{"compound": "benzaldehyde adsorbed on Si(100)-(2×1), with one H on each dimer atom", "system": "0.85 intact molecules per nm²", "method": "RPBE-D3//r2SCAN+rVV10", "remark": "not checked against measurements; at best metastable, as a reacted form is lower in r2SCAN+rVV10", "adsorption energy (negative if bound) [eV]": -0.34}
{"compound": "amorphous Si3N4 with 4.3 NH2 and 4.3 NH per nm², with adsorbed BF3", "system": "0.86 intact molecules per nm²", "method": "ωB97M-V//r2SCAN+rVV10", "remark": "not checked against measurements; one small patch, and a learned potential made the glass; the surface is metastable, as it has a lower form", "adsorption energy (negative if bound) [eV]": -1.62}
{"compound": "HCl on the Si-terminated (111) surface of CoSi2", "method": "RPBE//rev-vdW-DF2", "remark": "the same calculation in rev-vdW-DF2 missed its lab check", "adsorption energy (negative if bound) [eV]": 0.00}
{"compound": "SiH3 on Ru(0001) with every fcc hollow filled by H", "system": "0.99 intact molecules per nm²", "method": "RPBE", "remark": "not checked against measurements; a bond of the surface opens", "adsorption energy (negative if bound) [eV]": -1.29}
{"compound": "AlH2Cl on W(110)", "method": "rev-vdW-DF2", "remark": "this method missed its lab check; some starts fell apart, so it may be short-lived", "adsorption energy (negative if bound) [eV]": -3.38, "formation energy (against Al(s), HCl(g) and H2(g)) [eV]": -3.56}
{"compound": "Si(OEt)4 adsorbed on fluorinated monoclinic HfO2(-111), with 18.3 F per nm²", "system": "0.76 intact molecules per nm²", "method": "r2SCAN+rVV10", "remark": "not checked against measurements; the surface is metastable, as it has a lower form; a bond of the surface opens", "adsorption energy (negative if bound) [eV]": -1.85}
{"compound": "CO2 on Mo(321)", "method": "r2SCAN+rVV10//rev-vdW-DF2", "remark": "the same calculation in rev-vdW-DF2 missed its lab check", "adsorption energy (negative if bound) [eV]": -2.34, "formation energy (against H2O(g), CH4(g) and H2(g)) [eV]": -0.02}
{"compound": "F2 adsorbed on Si0.5Ge0.5(100)-(2×1), with one Cl on each dimer atom", "system": "coverage 0.82 per nm², intact", "method": "HSE06-D3//r2SCAN+rVV10", "remark": "not checked against measurements; one random arrangement of the alloy; at best metastable, as a reacted form is lower in r2SCAN+rVV10", "adsorption energy (negative if bound) [eV]": -0.03}